Calculated properties

At the PBEsol level, Pt5Lu in P6/mmm shows an E_form of -0.59 eV/atom.

At the r2SCAN level, α-chromium metal (applied [001]–[110] shear of +4.5%) shows an electronic density of states near the Fermi level (within about 0.2 eV) of 0.624 states/eV per atom, a Fermi-surface average of vF of 5.621 10⁵ m/s and a strain-induced change in total energy of 6.538 meV/atom.

At the vdW-DF3-opt1 level, ZrWTa2Se8 in P-6m2 (remark: doubtful: it includes the strain energy of another functional's geometry) shows an E_form of -0.82 eV/atom.

According to r2SCAN, Pd18V2MgLi3 in I4mm has an E_form of -0.30 eV/atom.

According to PBEsol, SnPdCu2 in R3m (under 2.5 GPa) has a lattice parameter a of 4.328 Å, a unit-cell edge length c of 21.23 Å, a density of 10.19 g cm⁻³, a mean nearest-neighbour (NN) spacing of 2.573 Å and a mean radius of the first coordination shell around the palladium site of 2.790 Å.

According to r2SCAN, In3Al2N3As2 in Cm has a lattice parameter a of 12.29 Å, a lattice parameter b of 3.655 Å, a unit-cell edge length c of 9.216 Å, a density of 5.587 g cm⁻³, a mean nearest-neighbour (NN) spacing of 2.091 Å and a conventional unit cell angle β of 122.1 °.

According to HLE17, Zn3PbS2Se2 in Pmm2 has an effective mass of electrons of 0.55 mₑ.

At the r²SCAN-L level, Cu2Yb in Fd-3m (same cell size and shape as YbPt2) (remark: 4f moments left out) shows a total magnetic moment per atom of 0.01 Bohr magnetons per atom.

At the PET-OMat-S (machine-learned potential) level, V2W2CN3 in Cmmm shows a lowest Γ-point phonon frequency excluding acoustic modes (imaginary reported as negative) of -56.18 cm^-1.

According to HSE06, Sr6SiGeO2 in P4/mmm has a stiffness matrix element C33 of 107.8 GPa, a stiffness matrix element C44 of 40.98 GPa, a ν_VRH of 0.178, a polycrystalline longitudinal elastic wave velocity vl of 4.991 km s⁻¹, a transverse acoustic velocity vT in polycrystalline form of 3.124 km s⁻¹ and a Debye characteristic temperature from elastic data of 347.6 K.

According to N12, Zr2Hf4TaMoGe4 in I4mm has a cell volume per atom of 18.1 Å3/atom.

At the TM level, In2MgS3 in P-3m1 shows an electronic density of states near the Fermi level (within about 0.2 eV) of 0.381 states/eV per atom.

According to PET-OMAD-S (machine-learned potential), AlHfZr4N6 in C2/m (-1% (001) biaxial strain) has a cell volume per atom of 12.4 Å3/atom.

At the r2SCAN level, LaMg2Ba in Fm-3m (same cell size and shape as CaMg2La) shows an electronic density of states near the Fermi level (within about 0.2 eV) of 0.981 states/eV per atom and a Fermi-surface average of vF of 3.703 10⁵ m/s.

According to PBEsol, CoRu2MgC in P4/mmm has a lowest Γ-point phonon frequency excluding acoustic modes (imaginary reported as negative) of 102.0 cm^-1.

At the LDA level, Ba2PbZr3O9 in C2 (+1.2% biaxial strain in the (100) plane) shows a theoretical band gap of 3.17 eV.

According to HSE06+BSE, Ba2CN2Cl2 in C2/m has a binding energy Eb of the lowest-energy direct exciton of 1.514 eV, a spectral position of the lowest-energy bright exciton of 4.462 eV and a n(589 nm) with excitonic effects of 1.907.

At the PBEsol level, Zn2Co2ZrHf in Amm2 (applied [010]–[100] shear of +3%) shows an electronic density of states near the Fermi level (within about 0.2 eV) of 0.568 states/eV per atom, a strain-induced change in total energy of 4.566 meV/atom and a shear stress component of 3.337 GPa.

At the LDA level, CO2 (carbon dioxide) in Pnma (relaxed from Pna2_1) (remark: doubtful: it includes the strain energy of another functional's geometry) shows a total-energy difference E − E_Pnma of -0.16 meV/atom.

At the r2SCAN level, TaTl2RbSe4 in I-42m shows a stiffness matrix element C13 of 7.58 GPa, a stiffness matrix element C33 of 32.00 GPa, a stiffness matrix element C44 of 2.53 GPa, a ν_VRH of 0.364, a polycrystalline longitudinal elastic wave velocity vl of 2.089 km s⁻¹ and a transverse acoustic velocity vT in polycrystalline form of 0.965 km s⁻¹.

At the PBEsol level, TaMo2Si3C6 in P3m1 shows a cell volume per atom of 11.7 Å3/atom.

According to SCC-DFTB+LJ (tight binding), C31H19N3 in Cc has a theoretical lowest direct bandgap of 2.779 eV.

According to TPSS, GeO2 (germania) in Pbca has a theoretical band gap of 2.20 eV. Experimentally, GeO2 (amorphous) has an optical gap of 5.63 eV.

According to optPBE-vdW, CuCo2NbTi in Ama2 (remark: doubtful: it includes the strain energy of another functional's geometry) has an E_form of -0.17 eV/atom.

At the LDA level, ZrAl4GeO10 in Amm2 (remark: doubtful) shows an orientationally averaged effective hole mass (harmonic average) of 1.354 mₑ.

According to HSE06, CsMnBr3 (cesium manganese tribromide) in Pm-3m has an effective mass of electrons of 0.27 mₑ.

According to GW (G₀W₀@r²SCAN), Al3GaInY2As7 in Cm has a theoretical lowest direct bandgap of 1.874 eV.

At the LDA level, Al3B3N5P in Cm shows an E_form of -0.86 eV/atom.

According to PBEsol, BiSn2Au in P4/mmm has an E_form of -0.05 eV/atom.

At the HSE06 level, HfZrSbAs in P3m1 (remark: doubtful: it includes the strain energy of another functional's geometry) shows a total energy with respect to the P-6m2-ordered phase of 0.799 meV/atom.

At the HSE06 level, Ru2Np in Fd-3m (remark: doubtful) shows an electronic density of states near the Fermi level (within about 0.2 eV) of 0.503 states/eV per atom, a spin polarization near the Fermi level of 43.85 % and a highest spin moment of any atom of 3.880 μ_B.

At the SevenNet-0 (machine-learned potential) level, MnFeCo3Ni3 in C2/m (on the lattice of MnFePd3Ni3) shows a bulk modulus of 99 GPa.